With r2SCAN+rVV10//rev-vdW-DF2, we obtain for C49 zirconium disilicide a formation energy from the elements of -0.69 eV atom⁻¹. Experimentally, it has a formation enthalpy of -159.4 kJ/mol (orthorhombic, 298 K).
Calculations on iridium tetrafluoride (Fdd2) with r2SCAN+rVV10//rev-vdW-DF2 (remark: not checked against measurements; open d shells are described poorly without a U) yield a formation energy from the elements of -1.59 eV atom⁻¹.
With PBEsol on r2SCAN geometries, we obtain for Ti₂AlC (P6₃/mmc) a formation energy from the elements (against diamond) of -0.77 eV atom⁻¹.
With RPBE//rev-vdW-DF2, we obtain for ruthenium sesquisilicide (Pbcn) a formation energy from the elements of -0.60 eV atom⁻¹.